First-principles data

| Compound | System | Functional | Remark | Potential energy relative to the slab at rest and the projectile at infinity [eV] |
|---|---|---|---|---|
| clean Ru(0001) | one impact of a neutral 50 eV Ar atom, impact along the surface normal, aimed at 0.1 Å from the centre of the broadest gap between the top-lying atoms, b = 1.46 Å and b = 1.58 Å relative to two top Ru atoms, slab at 0 K, at the peak of the force on the projectile | PBEsol on r²SCAN geometries | not checked against measurements; one trajectory, not a mean | 23.89 |